crystal, system, functional, remark, result
W replacing Al at the coincidence heterointerface of RuAl(110) and the Ti-terminated (111) face of TiN, "most open Al site substituted (one solute per 1.64 nm²), 13:21 commensurate cells, misorientation 11.3°, TiN strains 1.7% and -1.2%", DFT (r2SCAN), "not checked against measurements; an idealized interface, with no sites tried inside the TiN", segregation energy from a substitutional site in bulk RuAl (negative if bound) 0.58 eV
substitutional Al on the Ru site at the Σ3 (112)[1-10] symmetric tilt grain boundary of CsCl-type RuAl, Γ = 1/0.87 nm⁻² (antisite atoms), DFT (PBEsol), not checked against measurements, segregation energy from a substitutional site in bulk RuAl (negative if bound) (most stable site) -0.56 eV